Simulation summary

We ran PBE0-D3(BJ)//ωB97X-D3(BJ) on the gas-phase dissociative electron attachment e⁻ + MoO2(OMe)2 → MoO(OMe)2 + O⁻ (remark: not checked against measurements; a ground state's spin is unsure) and found that its 0 K thermochemical threshold energy is 5.19 eV. When the reaction IMe → C5H7N2* + H* (by C-H scission; IMe = 1,3-dimethylimidazol-2-ylidene) on Cu(111) (clean surface) (0.88 nm² of surface per supercell) is calculated with rev-vdW-DF2//r2SCAN+rVV10 (remark: not checked against measurements), the final-state energy with products adsorbed, relative to reactants at infinite separation is -1.08 eV. We ran HISS on a silver dopant on a gallium site in hexagonal GaN (M_tot = 3 μ_B at q = +1, M_tot = 2 μ_B at q = 0) (remark: such values missed their lab check) and found that its E(q = +1, Req of q = 0) − E(q = +1, Req of q = +1) is 0.40 eV, its SHR in charge state +1, from the geometry of charge state 0 is 9.3, its effective vibrational quantum ħΩ at charge +1 along the generalized coordinate Q between charge states +1 and 0 is 34 meV, its E(q = 0, Req of q = +1) − E(q = 0, Req of q = 0) is 0.42 eV, its SHR in charge state 0, from the geometry of charge state +1 is 9.3 and its effective vibrational quantum ħΩ at charge 0 along the generalized coordinate Q between charge states +1 and 0 is 36 meV. We ran rev-vdW-DF2 on CH3N(CH2)CH3* + O* -> CH3N(CH)CH3* + OH* on Ru (0001) and found that its stretched C-H bond length in the TS geometry (bond breaking) is 1.61 Å, its TS H···O distance (bond formation) is 1.31 Å, its ν‡ (magnitude of the imaginary frequency, fixed slab) is 1563 cm-1, its net QTAIM charge on the adsorbate in the transition state is -0.93 e and its E_ZPE(TS) − E_ZPE(IS) is -0.15 eV. When the band of the antisymmetric C-H stretch of CH3 bonded to N (the lower in wavenumber of 2 such; 3 modes per cell) at the reacting site after the step O-Hf(C5H5)(NMe2)2* → O-HfH(C5H5)(NMe2)* + MeN=CH2 (earlier: HfCp(NMe2)3 binds at O-H and loses NMe2 as HNMe2) on α-cristobalite SiO2(101) surface with 4.9 single silanol groups per nm² (computational cell 1.6 nm² in area) is calculated with GGA-PBEsol (remark: the product may have lower forms), the avg. bond length (stretching bonds) is 1.110 Å. We ran B2GP-PLYP-D3(BJ)//ωB97X-D3(BJ) on the dissociation of NCl2Br into NClBr and Cl in the gas phase (remark: not checked against measurements) and found that its BDE at 0 K is 1.46 eV. We ran r2SCAN+rVV10 on the reaction Si(SiH3)4(g) → Si(SiH3)3* + SiH3* (dissociative adsorption) at the two atoms of one dimer (bare Si and bare Si) on otherwise Cl-terminated Si(001)-(2×1) (simulation box cross-sectional area: 2.36 nm2) (remark: not checked against measurements) and found that its pre-reaction adsorption energy (negative = energetically favorable) is -1.13 eV and its energy change on forming the product from the separated reactants is -2.01 eV. We ran HSE06 (partly with r2SCAN force constants) + T-matrix and Boltzmann transport on a molybdenum dopant on a gallium site in zinc blende GaP (1×10²⁰ cm⁻³ of defects in the -1 charge state, neglecting phonon-carrier scattering) (remark: the same calculation in r2SCAN missed its lab check on dopants that give free carriers; the defect's scattering is probably a little low; from a small supercell, whose images affect the defect strongly) and found that its average phonon-defect scattering rate at 0.5 THz due to force-constant changes only is 0.0023 ns⁻¹, its average phonon-defect scattering rate at 1 THz due to force-constant changes only is 0.036 ns⁻¹, its average phonon-defect scattering rate at 1.5 THz due to force-constant changes only is 0.21 ns⁻¹, its average phonon-defect scattering rate at 2 THz due to force-constant changes only is 1.2 ns⁻¹ and its average phonon-defect scattering rate at 3 THz due to force-constant changes only is 19 ns⁻¹.